GaHf3In2 (P-1)
functional: r²SCAN
calculated density: 11.07 g/cm3
signed distance to the hull of all other phases (positive above): 14 meV/atom
cohesive energy of the solid: 4.81 eV/atom
D(EF): 0.48 per eV per atom